{"compound": "monoclinic hafnium molybdenum sulfide HfMoS4", "space_group": "Pm, No. 6", "method": "PBE+D3(BJ)", "smallest first-neighbour distance of hafnium [Å]": 2.504, "d_max from Hf to its first coordination shell [Å]": 2.569}